| Compound | Symmetry | Case | Method | Nearest-neighbour N–Se distance, charge state +1 [Å] | Nearest-neighbour N–Se distance, charge state 0 [Å] | Nearest-neighbour N–Zn distance, charge state -1 [Å] |
|---|---|---|---|---|---|---|
| MgZn7Se8 | F-43m | N at an interstitial site (N_i), an ordered alloy | r2SCAN meta-GGA | 1.75 | 1.84 | 1.92 |